Calculations on SrNa₂AsH in #123 with r2SCAN + SOC yield a valence-band spin-splitting energy of 0.00 meV, a k-linear spin-splitting coefficient of the valence band of 0.00 eV Å, a conduction-band spin splitting of 0.00 meV and a coefficient α of the linear-in-k spin splitting in the conduction band of 0.00 eV Å.
Calculations on Ca2SiO4 in C2/c with r2SCAN + SOC yield a valence-band spin-splitting energy of 0.00 meV, a k-linear spin-splitting coefficient of the valence band of 0.00 eV Å, a conduction-band spin splitting of 0.00 meV and a coefficient α of the linear-in-k spin splitting in the conduction band of 0.00 eV Å.
Calculations on Ba3MgSi2O8 in P-3 with r2SCAN + SOC yield a valence-band spin-splitting energy of 0.00 meV, a k-linear spin-splitting coefficient of the valence band of 0.00 eV Å, a conduction-band spin splitting of 0.00 meV and a coefficient α of the linear-in-k spin splitting in the conduction band of 0.00 eV Å.
With r2SCAN + SOC, we obtain for TlKCsCl₃ in #11 a valence-band spin-splitting energy of 0.00 meV, a k-linear spin-splitting coefficient of the valence band of 0.00 eV Å, a conduction-band spin splitting of 0.00 meV and a coefficient α of the linear-in-k spin splitting in the conduction band of 0.00 eV Å.
With r2SCAN + SOC, we obtain for arsenic triselenide in #164 a valence-band spin-splitting energy of 0.00 meV, a k-linear spin-splitting coefficient of the valence band of 0.00 eV Å, a conduction-band spin splitting of 0.00 meV and a coefficient α of the linear-in-k spin splitting in the conduction band of 0.00 eV Å.
Calculations on ReK₂OBr₅ in #107 with r2SCAN + SOC yield a valence-band spin-splitting energy of 0.00 meV and a conduction-band spin splitting of 0.00 meV.
Calculations on GaPO₂S₂ in #5 with r2SCAN + SOC yield a valence-band spin-splitting energy of 0.00 meV and a conduction-band spin splitting of 0.00 meV.
Calculations on NaHgAsO4 in Cmcm with r2SCAN + SOC yield a valence-band spin-splitting energy of 0.00 meV, a k-linear spin-splitting coefficient of the valence band of 0.00 eV Å, a conduction-band spin splitting of 0.00 meV and a coefficient α of the linear-in-k spin splitting in the conduction band of 0.00 eV Å.
Calculations on RbMgHF2 in P4/mmm with r2SCAN + SOC yield a valence-band spin-splitting energy of 0.00 meV, a k-linear spin-splitting coefficient of the valence band of 0.00 eV Å, a conduction-band spin splitting of 0.00 meV and a coefficient α of the linear-in-k spin splitting in the conduction band of 0.00 eV Å.
Calculations on Cu₂K₂GeBr₆ in #12 with r2SCAN + SOC yield a valence-band spin-splitting energy of 0.00 meV, a k-linear spin-splitting coefficient of the valence band of 0.00 eV Å, a conduction-band spin splitting of 0.00 meV and a coefficient α of the linear-in-k spin splitting in the conduction band of 0.00 eV Å.
Calculations on AuInZrS3 in Cmcm with r2SCAN + SOC yield a valence-band spin-splitting energy of 0.00 meV, a k-linear spin-splitting coefficient of the valence band of 0.00 eV Å, a conduction-band spin splitting of 0.00 meV and a coefficient α of the linear-in-k spin splitting in the conduction band of 0.00 eV Å.
Calculations on magnesium sulfite in #14 with r2SCAN + SOC yield a valence-band spin-splitting energy of 0.00 meV, a k-linear spin-splitting coefficient of the valence band of 0.00 eV Å, a conduction-band spin splitting of 0.00 meV and a coefficient α of the linear-in-k spin splitting in the conduction band of 0.00 eV Å.
With r2SCAN + SOC, we obtain for cesium uranyl bromide in #14 a valence-band spin-splitting energy of 0.00 meV, a k-linear spin-splitting coefficient of the valence band of 0.00 eV Å, a conduction-band spin splitting of 0.00 meV and a coefficient α of the linear-in-k spin splitting in the conduction band of 0.00 eV Å.
With r2SCAN + SOC, we obtain for Au₂Na₄SbAs in #38 a valence-band spin-splitting energy of 0.00 meV, a conduction-band spin splitting of 5 meV and a coefficient α of the linear-in-k spin splitting in the conduction band of 0.24 eV Å.
Calculations on yttrium oxytelluride in #70 with r2SCAN + SOC yield a valence-band spin-splitting energy of 0.00 meV, a k-linear spin-splitting coefficient of the valence band of 0.00 eV Å, a conduction-band spin splitting of 0.00 meV and a coefficient α of the linear-in-k spin splitting in the conduction band of 0.00 eV Å.
Calculations on Ba(OH)Cl·4H₂O in #2 with r2SCAN + SOC yield a valence-band spin-splitting energy of 0.00 meV, a k-linear spin-splitting coefficient of the valence band of 0.00 eV Å, a conduction-band spin splitting of 0.00 meV and a coefficient α of the linear-in-k spin splitting in the conduction band of 0.00 eV Å.